Computed values

formula & system & method & remark & result \\
\hline
HfO$_2$ (amorphous, 6.7 surface OH per nm²) & surface Hf atom (bonded to 7 O, and to F of the adsorbate; 4.4 Å below the adsorbate-free surface's top heavy atom; one of 2 alike) beside reacted ClF3 (split into ClF (with no bond to the surface) and 2 × F (on Hf)), adsorbed at a surface density of 0.84 × 10¹⁴ per cm² & HSE06 ΔSCF on r²SCAN+rVV10 geometries & its lab check passed, but had no case like this; one small patch, and a learned potential made the glass; other products may be lower; less sure for a transition metal in a compound & Hf 4f7/2 binding energy shift relative to the substrate peak 0.14 eV \\
α-cristobalite SiO2(101) with 4.9 single silanols per nm² & Hf atom (in Cl2HHfO2; bonded to 2 O and 2 Cl, and to 2 O of the surface) of the adsorbed product of the step O-HfCl3* + H2O2 → O-HfCl2(OOH)* + HCl (earlier: HfCl4 binds at O-H and loses Cl as HCl), coverage 0.61 per nm² & PBEsol ΔSCF on r²SCAN+rVV10 geometries & not checked against measurements; the product may have lower forms; less sure for a transition metal in a compound & hafnium 4f7/2 core-electron binding energy shift (ΔCEBE) from Hf bonded to 4 Cl in gaseous HfCl$_4$ -1.10 eV \\
(2×1)-reconstructed Si(100) surface with one Si–OH and one Si–H per dimer, all Si–OH on the same side of the row & Hf atom (in C6H16HfN2; bonded to 2 N, and to 2 O of the surface) of the adsorbed product of the step O-H* + O-Hf(NEtMe)3* → (O)2Hf(NEtMe)2* + HNEtMe (earlier: Hf(NEtMe)4 binds at O-H and loses NEtMe as HNEtMe), adsorbed at a surface density of 0.85 × 10¹⁴ per cm² & HSE06 ΔSCF on r²SCAN+rVV10 geometries & not checked against measurements; the product may have lower forms; less sure, as electrons probably drifted into a level that the hole pulls down; less sure for a transition metal in a compound & chemical shift of the Hf 4f7/2 binding energy relative to hafnium bonded to 4 nitrogen atoms in gaseous tetrakis(ethylmethylamido)hafnium 0.13 eV \\
Al$_2$O$_3$ (amorphous, 7.2 surface OH per nm²) & Hf atom (bonded to 4 F, and to 3 O of the surface) of intact adsorbed HfF4, adsorbed at a surface density of 0.90 × 10¹⁴ per cm² & PBEsol ΔSCF on r²SCAN+rVV10 geometries & not checked against measurements; one small patch, and a learned potential made the glass; the surface is metastable, as it has a lower form; a bond of the surface opens; less sure for a transition metal in a compound & hafnium 4f7/2 core-electron binding energy shift (ΔCEBE) from Hf bonded to 4 F in gaseous HfF$_4$ -3.21 eV \\
β-Si$_3$N$_4$ (0001) surface without adsorbates & Hf atom (bonded to 4 N, and to 3 N of the surface) of intact adsorbed Hf(NMe2)4, adsorbed at a surface density of 0.67 × 10¹⁴ per cm² & PBEsol ΔSCF on r²SCAN+rVV10 geometries & not checked against measurements; the surface is metastable, as it has a lower form; partly dissociated, with a bond stretched by over 18%; less sure, as electrons probably drifted into a level that the hole pulls down; less sure for a transition metal in a compound & Hf 4f7/2 BE shift vs. Hf coordinated by 4 N in a free TDMAH molecule 1.82 eV \\